Task: estimate the PET-OMAD-S (machine-learned potential) result for Cs4GaNbBr12 (R-3m) (+1% uniaxial strain along [1-100]).
Answer: E_strain 0.189 meV atom⁻¹ and σ (uniaxial, tension positive) 0.169 GPa

Task: estimate the DFT-PBEsol result for Zr4CP4 (I4/mmm) (+1.5% biaxial strain in the (001) plane, other dimensions held).
Answer: E_strain 8.249 meV atom⁻¹ and mean in-plane stress σ_∥ (positive = tensile) 3.624 GPa

Q: What does SevenNet-l3i5 (machine-learned potential) give for Mn3Fe3Sn2 (P-6m2) (-0.5% biaxial strain in the (0001) plane)?
A: The E_strain is 0.593 meV atom⁻¹ and the mean in-plane stress σ_∥ (positive = tensile) is -1.414 GPa.

Q: What does PBE+D3(BJ) give for BiSb3Te6 (Cm) (-2% biaxial strain in the (001) plane)?
A: The E_strain is 4.107 meV atom⁻¹ and the mean in-plane stress σ_∥ (positive = tensile) is -1.041 GPa.

Q: What does rev-vdW-DF2 give for Pb5S3Te2 (I4/mmm) (-0.75% biaxial strain in the (110) plane)?
A: The E_strain is 1.391 meV atom⁻¹ and the mean in-plane stress σ_∥ (positive = tensile) is -0.971 GPa.

Task: estimate the PBE+D3 result for BaGaGeH (P3m1) (+3% biaxial strain in the (11-20) plane).
Answer: E_strain 10.78 meV atom⁻¹ and mean in-plane stress σ_∥ (positive = tensile) 2.492 GPa

Q: What does DFT-PBEsol give for Ba2MnVO6 (Pmm2) (+3% biaxial strain in the (001) plane) (remark: doubtful)?
A: The E_strain is 15.41 meV atom⁻¹.

Q: What does Vashishta (force field) give for wurtzite InP (-1% biaxial strain in the (11-20) plane)?
A: The E_strain is 1.888 meV atom⁻¹ and the mean in-plane stress σ_∥ (positive = tensile) is -1.097 GPa.

Q: What does PBE+D3(BJ) give for wurtzite AlN (P63mc) (-3% biaxial strain in the (11-20) plane)?
A: The E_strain is 21.90 meV atom⁻¹ and the mean in-plane stress σ_∥ (positive = tensile) is -11.07 GPa.

Task: estimate the PET-OMat-S (machine-learned potential) result for W3Mo5N8 (C2/m) (+2% uniaxial strain along [001]).
Answer: E_strain 5.556 meV atom⁻¹ and σ (uniaxial, tension positive) 8.436 GPa

Task: estimate the DFT-PBEsol result for Fe2Pt3Pd3 (P4mm) (+0.8% biaxial strain in the (001) plane) (remark: doubtful).
Answer: E_strain 1.466 meV atom⁻¹

Q: What does PET-OMat-S (machine-learned potential) give for ScInN2 (P-6m2) (+2.4% uniaxial strain along [0001])?
A: The E_strain is 4.054 meV atom⁻¹ and the σ (uniaxial, tension positive) is 3.626 GPa.

Q: What does BKS (force field) give for SiO2 (P6422) (-2.4% biaxial strain in the (0001) plane, other dimensions held)?
A: The E_strain is 18.03 meV atom⁻¹ and the mean in-plane stress σ_∥ (positive = tensile) is -9.003 GPa.

Q: What does DFT-r2SCAN give for Au2Pb (Fd-3m) (+2% biaxial strain in the (001) plane, other dimensions held) (remark: doubtful)?
A: The E_strain is 10.29 meV atom⁻¹.

Q: What does DFT-r2SCAN give for GeSiO4 (I-4) (-1.2% biaxial strain in the (110) plane)?
A: The E_strain is 1.323 meV atom⁻¹ and the mean in-plane stress σ_∥ (positive = tensile) is -0.949 GPa.

Task: estimate the DFT-PBE result for Ca2ZnO3 (Immm) (+3.6% biaxial strain in the (001) plane).
Answer: E_strain 22.93 meV atom⁻¹ and mean in-plane stress σ_∥ (positive = tensile) 7.829 GPa